Computed values

MACE-MPA-0+D3(BJ) (machine-learned potential) run on Li₂TaNbO₆ (space group R3) finished: energy of mixing from LiNbO3 and LiTaO3 in the R-3 structure = -1.213 meV/atom